DFT results

Task: estimate the r2SCAN result for extra Si atom at an interstitial site near the SiO2/Si3N4 interface (interface 2, depth 6.6 Å (a-Si3N4), coordinated by 4 N at charge +4 and by 1 H, 2 N, 1 Si at charge -2) (remark: one site in one model; one charge is only metastable; the glass itself may hold the carrier; its rebonding leaves an atom further out short of a bond; the defect moves or rebonds away from this site; not converged with the cell's size; the same calculation in HSE06 missed its lab check).
Answer: trap energy ET − EV for the +3/+2 transition, with respect to the a-Si3N4 valence band -0.07 eV

Task: estimate the TASK result for N vacancy in the vicinity of the a-Si3N4/a-Al2O3 interface (at a depth of 4.1 Å in amorphous Si3N4 from interface 2, 2-fold coordinated by Si) (remark: one site in one model; one charge is only metastable; the glass itself may hold the carrier; its rebonding leaves an atom further out short of a bond; the same calculation in HSE06 missed its lab check).
Answer: trap energy ET − EV for the +2/+1 transition, with respect to the a-Si3N4 valence band -0.45 eV